Q: What does r2SCAN+rVV10 give for Ba2CuO2Br (space group R-3m)?
A: The shear modulus is 15.1 GPa, the Young's modulus is 41.0 GPa, the Poisson ratio is 0.36, the density is 4.85 g/cm³, the hydrostatic bulk modulus is 47.6 GPa and the universal anisotropy index is 0.86.

Task: estimate the r2SCAN+rVV10 result for C13H12MnN8 (space group No. 2).
Answer: largest spin moment within a sphere 4.09 μB

Task: estimate the r2SCAN result for Sc5GaAl4 (space group No. 123).
Answer: colour CIELAB (L*) 82, colour CIELAB (a*) -1, colour CIELAB (b*) 4 and colour CIELAB (C*) 4

Q: What does r2SCAN+rVV10 give for Ba6BiAs2Br3 (space group No. 12)?
A: The calculated band gap is 0.83 eV.

Q: What does r2SCAN shifted to the HSE06 gap+SOC give for La2O2ICl (space group No. 99)?
A: The onset of direct absorption at 1 per μm is 5.07 eV, the calculated onset above band gap is 0.50 eV, the onset of direct absorption at 10 per μm is 5.50 eV, the direct absorption at 589 nm is 0.00 per μm and the efficiency of an ideal solar cell 0.5 μm thick by direct absorption is 0.0 %.

Q: What does r2SCAN+rVV10 give for Pd5RhSe12 (space group No. 12)?
A: The states at the Fermi level per eV per atom of its element (Pd 4d) is 0.055, the states at the Fermi level per eV per atom of its element (Rh 4d) is 0.16 and the states at the Fermi level per eV per atom of its element (Se 4p) is 0.20.

Q: What does r2SCAN+rVV10 give for SrSb2Te4 (space group No. 63)?
A: The nearest neighbours (Sb–Te) is 2.98 Å and the nearest neighbours (Sr–Te) is 3.23 Å.

Task: estimate the r2SCAN result for TlAlO2 (space group Fd-3m).
Answer: mean Bader basin volume (Tl) 27.3 Å³, mean Bader basin volume (Al) 3.3 Å³ and mean Bader basin volume (O) 16.7 Å³